Simulation summary

DFT (PBEsol) run on Mg solute at the Σ5(210)[001] STGB in bcc W, Γ = 1/0.90 atoms/nm² (remark: the same calculation in r2SCAN missed its lab check) finished: E_seg at the most favorable segregation site, relative to a substitutional site in bulk W (negative if bound) = -0.73 eV